| Crystal | Space group | Functional | Remark | Heat of formation [eV atom⁻¹] |
|---|---|---|---|---|
| Ti3WAlCo | Amm2 | MS-PBEl | doubtful: it includes the strain energy of another functional's geometry | -0.3 |
| SrLiP | No. 194 | r2SCAN meta-GGA | - | -1.2 |
| TiFeGe | P63/mmc | PET-OMat-S (machine-learned potential) | - | -0.4 |
| Al4SnSiS2 | I-4 | mBEEF | - | -0.4 |
| Tl8Al | No. 139 | GGA-PBEsol | - | 0.1 |
| PtS2O6F2 | P-3 | r²SCAN+rVV10 | - | -1.2 |
| FePtNi4 | No. 12 | MACE-MPA-0 (machine-learned potential) | - | -0.1 |
| La2CuAu3Pb4 | No. 115 | DFT-LDA | doubtful: it includes the strain energy of another functional's geometry | -0.3 |
| SrHOCl | P63mc | RPA@r²SCAN | - | -2.4 |
| AlGeSb | No. 164 | r²SCAN+rVV10 | doubtful: it includes the strain energy of another functional's geometry | 0.0 |
| Ag9Pd | No. 83 | SevenNet-0 (machine-learned potential) | - | 0.0 |
| Cu3ClI2 | No. 44 | PET-MAD-S 1.6 (machine-learned potential) | - | -0.4 |